Calculated properties

vdW-DF-cx run on RbIrS2 [R-3m, #166] finished: heat of formation = -0.88 eV atom⁻¹
HISS run on HfIn2Sn [I-4m2, #119] (remark: without LO-TO splitting) finished: highest optical phonon frequency at Γ = 153 cm⁻¹
r²SCAN run on Ba2MgTe2F2 [P-4m2] finished: heat of formation = -2.72 eV atom⁻¹
rSCAN run on GaAlBP3 [P3m1, #156] finished: hole effective mass (harmonic mean over directions) = 0.276 m_e
GGA-PBEsol run on Sr2AlO3H [I4mm] finished: θ_D^el = 527.8 K
GGA-PBEsol run on Ga4BP5 [I-4m2, #119] finished: compression modulus = 96 GPa
r²SCAN+rVV10 run on Ti2Co [I4/mmm] finished: magnetic moment per atom = 0.18 Bohr magnetons per atom
B1WC run on ZnTe [R-3m, #166] finished: calculated VBM–CBM gap = 1.69 eV [experiment: ZnTe (phase not stated): band gap = 2.26 eV (300 K, direct; zincblende and wurtzite not distinguished)]
GGA-PBEsol run on Ag2Al2S3O [Pc, #7] finished: hole effective mass (harmonic mean over directions) = 1.223 m_e, polycrystalline shear modulus in the Voigt-Reuss-Hill approximation = 19.40 GPa, Young's modulus (Voigt–Reuss–Hill average) = 52.45 GPa, largest normal-mode wavenumber at the simulation cell's Brillouin-zone center = 817.1 cm⁻¹, energy relative to the composition-weighted average of AgAlO2 and AgAlS2 in their Pna21 forms = 16.17 meV atom⁻¹, Voigt-Reuss-Hill Poisson ratio ν_VRH = 0.352
HSE12 run on PbCu2O3 [Cmmm] (remark: without LO-TO splitting) finished: highest optical phonon frequency at Γ = 593 cm⁻¹
MS-PBEl run on BaMg2Cu [R3m, #160] (remark: doubtful: it includes the strain energy of another functional's geometry) finished: heat of formation = 0.01 eV atom⁻¹
HSE06+D3(BJ) run on BiAsS3 [Pmn2_1, #31] finished: calculated VBM–CBM gap = 1.72 eV